Simulation summary

1. molybdenum phosphide (P-6m2, #187), freestanding (0001) thin film (t = 1.75 nm), 11 atomic layers thick, Mo-terminated top and bottom, current in the [1-100] direction at 300 K: RPBE on rescaled r2SCAN geometries (remark: not checked against measurements) ballistic conductance per unit width G/W 13.8 G₀/nm, G_ballistic/A 0.605 ×10¹⁵ S/m², bulk-normalized ballistic conductance per area 1.01, fraction of bulk conductivity at the same constant scattering time 0.638
2. vapor-phase elimination of atomic I from CHI2 to give CHI: ωB97M-V//ωB97X-D3(BJ) (remark: not checked against measurements; a ground state's spin is unsure) bond dissociation energy (BDE) at 0 K 2.41 eV
3. a-Ga-Zn-O (cation ratio Ga:Zn = 1:2), O atom (bonded to 2 Ga and 1 Zn; 3.53 Å from the defect) at interstitial H (charge +1; as a hydroxyl; nearest metals Ga at 2.4 Å, Zn at 2.5 Å, Zn at 2.6 Å, Ga at 2.8 Å and Zn at 3.1 Å): LAK on r2SCAN geometries (remark: such values missed their lab check; a learned potential made the glass) nuclear quadrupole coupling constant C_Q of ¹⁷O 5.40 MHz
4. non-crystalline InGaZnO4, O atom (neighbours Ga at 1.89 Å (which has 5 O), Zn at 2.11 Å (4 O), In at 2.18 Å (6 O), In at 2.20 Å (6 O)), quenched structure 4, no defects, broadening of 1 eV, energy axis shifted so the ZnO peak matches experiment: r2SCAN with a full core hole (remark: such values missed their lab check; a learned potential made the glass) oxygen K-edge photoabsorption onset (defined by σ reaching 0.25 Mb) 531.85 eV, E_centroid (O K-edge XAS, 528–548 eV) 538.70 eV, 1st peak energy in O K-XANES (of 2 peaks) 534.0 eV, photon energy of O K-edge absorption peak 2 of 2 539.2 eV
5. two-atom system of uncharged P and Pt in free space, lowest state found, impact parameter b = 0, vs. Ecm: scalar-relativistic MP2 (remark: not checked against measurements) classical turning point at 300 eV 0.821 Å, classical turning point at 1000 eV 0.584 Å
6. m-hafnium oxide, Ru_i, charge +3, spin 1/2, about Ci symmetry, nucleus: Hf with 7 O at 2.03 to 2.28 Å and 1 Ru at 2.58 Å, 2.58 Å from the atom with the most spin, mean of 2 alike: r2SCAN on HSE06 geometries spin-up minus spin-down electron count in the atom's Voronoi cell -0.006 electrons
7. a-Ga-Zn-O (cation ratio Ga:Zn = 1:1), H atom (neighbours Zn at 1.72 Å (which has 5 O), Zn at 1.81 Å (4 O); nearest O at 2.49 and 2.53 Å) with the most spin in its sphere at interstitial H (charge 0; as H on metal; nearest metals Zn at 1.7 Å, Zn at 1.8 Å, Ga at 3.2 Å, Ga at 3.3 Å and Ga at 3.3 Å): r²SCAN (remark: a learned potential made the glass; the structure isn't a minimum in HSE06; this form is never the stable one in HSE06) ¹H Fermi contact hyperfine coupling 719 MHz, smallest-magnitude principal value of the ¹H hyperfine tensor 716 MHz, principal ¹H hyperfine coupling constant of intermediate magnitude 718 MHz, A_max(¹H) (hyperfine principal value of largest magnitude) 723 MHz
8. adsorbed OH on the Si-terminated (112) surface of tetragonal MoSi2, slab cell with a surface area of 1.24 nm²: optB88-vdW//rev-vdW-DF2 (remark: not checked against measurements; the surface itself rearranges) mean formation energy per adsorbate at 6.5 per nm², against H2O(g) and H2(g) -1.28 eV, mean formation energy per adsorbate at 9.7 per nm², against H2O(g) and H2(g) -1.17 eV, mean formation energy per adsorbate at 11.3 per nm², against H2O(g) and H2(g) -1.14 eV, mean formation energy per adsorbate at 12.9 per nm², against H2O(g) and H2(g) -1.12 eV